Simulation summary

We ran r2SCAN meta-GGA on ordered CaHf0.5Zr0.5SbP (space group P2/m) and found that its density is 5.484 g/cm³, its mean distance to the nearest neighbour is 2.828 Å, its lattice constant a is 7.010 Å, its lattice constant b is 4.042 Å, its lattice constant c is 7.388 Å and its β of the conventional cell is 108.6 °. When BeCd3Se4 (space group I-42m) is calculated with HSE06 hybrid DFT, the density is 5.413 g/cm³, the mean distance to the nearest neighbour is 2.407 Å, the lattice constant a is 5.897 Å, the lattice constant c is 11.68 Å and the mean distance from the Cd site to its 4 nearest neighbours is 2.655 Å. We ran HSE06 hybrid DFT on Cd5ZnSe2S2Te2 (space group Cm) and found that its density is 5.322 g/cm³, its mean distance to the nearest neighbour is 2.570 Å, its lattice constant a is 15.99 Å, its lattice constant b is 4.336 Å, its lattice constant c is 10.30 Å and its β of the conventional cell is 105.2 °. We ran r2SCAN meta-GGA on Mn6InGaC2 (space group Fm-3m) and found that its density is 6.854 g/cm³, its mean distance to the nearest neighbour is 2.179 Å, its lattice constant a is 8.050 Å, its mean distance from In to its 12 nearest neighbours is 2.846 Å and its mean distance from Ga to its 12 nearest neighbours is 2.846 Å. We ran r2SCAN meta-GGA on ordered Sn0.4Si0.1Ge0.5 (space group R3m) and found that its density is 5.278 g/cm³, its mean distance to the nearest neighbour is 2.538 Å, its lattice constant a is 4.254 Å, its lattice constant c is 52.16 Å, its mean distance from Si to its 4 nearest neighbours is 2.514 Å and its mean distance from Ge to its 4 nearest neighbours is 2.588 Å. When YScIn6 (space group P4/mmm) is calculated with r2SCAN meta-GGA, the density is 7.119 g/cm³, the mean distance to the nearest neighbour is 3.116 Å, the lattice constant a is 4.407 Å, the lattice constant c is 9.882 Å and the mean distance from the In site to its first shell of neighbours is 3.394 Å. We ran r2SCAN meta-GGA on LiInSb (space group P-3m1) and found that its density is 4.861 g/cm³, its mean distance to the nearest neighbour is 2.833 Å, its lattice constant a is 4.552 Å, its lattice constant c is 9.273 Å and its mean distance from the Sb site to its 7 nearest neighbours is 2.879 Å. We ran r2SCAN meta-GGA on CuAl (space group Pmma) and found that its density is 5.790 g/cm³, its mean distance to the nearest neighbour is 2.570 Å, its lattice constant a is 4.263 Å, its lattice constant b is 2.725 Å, its lattice constant c is 4.470 Å and its mean distance from the Cu site to its 12 nearest neighbours is 2.637 Å. Measurements on CuAl (body-centered orthorhombic) find a density of 5.13 g/cm³.